Calculated properties

Ag2PbS2 [P-3m1] / hybrid DFT (HSE06) / net magnetization: 0.00 μB/atom
KCuS [Cmcm] / hybrid DFT (HSE06) / calculated Eg: 2.94 eV